Calculated properties

r²SCAN+U run on Ba₄YU₃O₁₂ (C2/m) finished: effective mass of electrons = 5.00 m₀
r²SCAN+rVV10 run on BaMgTe2 (Pnma) finished: effective mass of electrons = 0.44 m₀
DFT (r2SCAN) run on Li3PaPu3S8 (R-3m) finished: effective mass of electrons = 15.00 m₀
r²SCAN+U run on Sr₂CoReO₆ (P2₁/c) finished: effective mass of electrons = 2.50 m₀
r²SCAN+U+rVV10 run on Pb3MnBr8 (C222) finished: effective mass of electrons = 0.36 m₀
DFT (r2SCAN) run on KPuGeO₅ (C2/c) finished: effective mass of electrons = 18.00 m₀
hybrid DFT (HSE06) run on 4H-barium ruthenate finished: effective mass of electrons = 0.98 m₀
r²SCAN+rVV10 run on C₂₂H₃₀NiS₄ (P1̄) finished: effective mass of electrons = 5.70 m₀
r²SCAN+rVV10 run on Rb₂ZrCl₄F₂ (C2/m) finished: effective mass of electrons = 3.00 m₀
r²SCAN+U+rVV10 run on Ti₃SeCl₇ (P3) finished: effective mass of electrons = 16.00 m₀
r²SCAN+rVV10 run on Au4AtCl3 (Cmm2) finished: effective mass of electrons = 0.82 m₀
r²SCAN+U run on SrAgCrF6 (P21/c) finished: effective mass of electrons = 1.00 m₀
r²SCAN+U run on FeTiRuO6 (P-31c) finished: effective mass of electrons = 2.40 m₀
r²SCAN+rVV10 run on KPbBiCl₆ (P3̄1c) finished: effective mass of electrons = 0.88 m₀
DFT (r2SCAN) run on SrEuMgWO₆ (F4̄3m) finished: effective mass of electrons = 1.40 m₀
r²SCAN+rVV10 run on ThTe₂I₂ (C2/m) finished: effective mass of electrons = 0.43 m₀
r²SCAN+rVV10 run on C4H12N4O7Zn (P-1) finished: effective mass of electrons = 21.00 m₀
r²SCAN+U run on Na₃Li₃Mn₂(CO₃)₂(PO₄)₂ (P1) finished: effective mass of electrons = 0.63 m₀
r²SCAN+rVV10 run on C₃H₁₀NI (P2₁/m) finished: effective mass of electrons = 1.10 m₀
r²SCAN+rVV10 run on Ba₂GaAsTe₅ (Cmc2₁) finished: effective mass of electrons = 0.25 m₀
DFT (r2SCAN) run on Sr3Ga2HfO8 (P-3m1) finished: effective mass of electrons = 0.43 m₀
r²SCAN+rVV10 run on Ag2HgSnS4 (Pmn21) finished: effective mass of electrons = 0.10 m₀
DFT (r2SCAN) run on Cu2MnSnSe3S (Cm) finished: effective mass of electrons = 0.14 m₀
DFT (r2SCAN) run on La3YCu2O8 (P4mm) finished: effective mass of electrons = 0.78 m₀
DFT (r2SCAN) run on YAgSe₂ (P3̄m1) finished: effective mass of electrons = 0.67 m₀
r²SCAN+rVV10 run on RbEuI3 (Cmcm) finished: effective mass of electrons = 0.62 m₀
r²SCAN+rVV10 run on SnGe₃Se₄ (Pmn2₁) finished: effective mass of electrons = 0.44 m₀
r²SCAN+rVV10 run on CsRhTe2 (R-3m) finished: effective mass of electrons = 0.27 m₀
DFT (r2SCAN) run on KBi₃O₄Cl₂ (Cmcm) finished: effective mass of electrons = 0.46 m₀
r²SCAN+rVV10 run on C₂H₄AlCl₄Cu (Pna2₁) finished: effective mass of electrons = 3.00 m₀
DFT (r2SCAN) run on Li₄Ho₃TmS₈ (R3̄m) finished: effective mass of electrons = 0.51 m₀
r²SCAN+rVV10 run on K₂Ag₂CaCl₆ (C2/m) finished: effective mass of electrons = 0.52 m₀